According to PBEsol, manganese(II) sulfide (R-3m, no. 166) (biaxially strained by -3.6% in the (0001) plane, cell otherwise fixed) has a nearest-neighbor distance averaged over all atoms of 2.459 Å, a shortest Mn–neighbor distance in the first coordination shell of 2.459 Å and a maximum first-shell Mn–neighbour separation r_max of 2.459 Å.

According to PBE, rhombohedral CsGeBr3 (R3m) (on the lattice of CsGeCl3) has a nearest-neighbor distance averaged over all atoms of 2.872 Å and an average first-shell bond length around the Br site of 2.622 Å.

At the PBEsol level, Sn2Au (Fm-3m, no. 225) (using the AuAl2 cell parameters) shows a nearest-neighbor distance averaged over all atoms of 2.603 Å and an average nearest-neighbor distance at the 4-coordinate Sn site of 2.603 Å.

According to r2SCAN, CuAgO (P4322, no. 95) (using the InCuO cell parameters) has a nearest-neighbor distance averaged over all atoms of 2.004 Å and an average nearest-neighbor distance at the 2-coordinate Ag site of 2.277 Å.

At the r2SCAN level, Sn3CuIn2 (P63/mmc, no. 194) (using the Au2CuSn3 cell parameters) shows a nearest-neighbor distance averaged over all atoms of 2.656 Å and an average nearest-neighbor distance at the 8-coordinate In site of 2.875 Å.

At the PBEsol level, CuPt-ordered In2AsSb (R3m, no. 160) (biaxially strained by +1.6% in the (11-20) plane, cell otherwise fixed) shows a nearest-neighbor distance averaged over all atoms of 2.713 Å, a shortest As–neighbor distance in the first coordination shell of 2.667 Å and a maximum first-shell As–neighbour separation r_max of 2.735 Å.

At the PBEsol level, a sheet of InCr3O4Cl4 (+0.75% biaxial strain in its plane) shows a nearest-neighbor distance averaged over all atoms of 2.114 Å, a vertical distance between the top and bottom atoms of 5.157 Å, a shortest Cr–neighbor distance in the first coordination shell of 1.957 Å and a maximum first-shell Cr–neighbour separation r_max of 2.050 Å.

At the PBE level, RbKMnF4 (I4mm) (+3% biaxial strain in the (100) plane, other dimensions held) shows a nearest-neighbor distance averaged over all atoms of 2.354 Å, a shortest F–neighbor distance in the first coordination shell of 2.127 Å and a maximum first-shell F–neighbour separation r_max of 2.208 Å.

According to r2SCAN, a sheet of Sc2Se2Te has a nearest-neighbor distance averaged over all atoms of 2.746 Å, a vertical distance between the top and bottom atoms of 6.434 Å, a unit-cell edge length a of 3.952 Å and an average nearest-neighbor distance at the 6-coordinate Sc site of 2.796 Å.

According to PBEsol, delafossite CuRhO2 (R-3m) (+1.5% shear strain between [0001] and [1-100]) has a nearest-neighbor distance averaged over all atoms of 1.879 Å, a shortest O–neighbor distance in the first coordination shell of 1.827 Å and a maximum first-shell O–neighbour separation r_max of 2.036 Å.

According to PBEsol, Li2TaNbO6 (R3) (+1.12% shear strain between [11-20] and [0001]) has a nearest-neighbor distance averaged over all atoms of 1.928 Å, a shortest Nb–neighbor distance in the first coordination shell of 1.892 Å and a maximum first-shell Nb–neighbour separation r_max of 2.101 Å.

According to PBEsol, 4H-ZnS (P63mc) (+1.5% shear strain between [11-20] and [1-100]) has a nearest-neighbor distance averaged over all atoms of 2.317 Å, a shortest S–neighbor distance in the first coordination shell of 2.316 Å and a maximum first-shell S–neighbour separation r_max of 2.324 Å.